Calculated properties

compound & symmetry & system & theory & remark & result \\
\hline
MnFe4Co(11-20) surface & P3m1 & thickness t = 3.6 Å & HSE06 hybrid DFT & doubtful: a missing or small moment may come from starting with too little spin, or none & density of states within about 0.2 eV of the Fermi level 0.474 states/eV per atom \\
CaZn2Al2 & I4/mmm & neutral Ca on the Al site, 25-atom simulation cell, with respect to the elemental phases & GGA-PBEsol & - & formation energy 1.49 eV \\
Sr4PtAg & P4/mmm & Hg atom occupying an Ag lattice site, 1 in every 4 substituted & DFT-LDA & - & density of states within about 0.4 eV of the Fermi level 0.581 states/eV per atom \\
HfNb2Si2 & P4/mbm & (100) surface, 10.2 Å film & r2SCAN meta-GGA & - & density of states within about 0.2 eV of the Fermi level 0.700 states/eV per atom \\
ordered ScTa0.5Nb0.5O4 & P2 & - & GGA-PBEsol & - & mean electron effective mass 1.96 m_e \\
Co2Ge & Pnma & (100) surface, 9.9 Å film & HSE06 hybrid DFT & doubtful: it includes the strain energy of another functional's geometry & surface energy 0.73 J/m2 \\
MgMnGe(100) surface & P4/nmm & thickness t = 9.6 Å & r2SCAN+rVV10 & - & net magnetic moment 1.06 μB/atom \\
BaSrSH2 & C2/m & - & WC & - & bulk modulus 42 GPa \\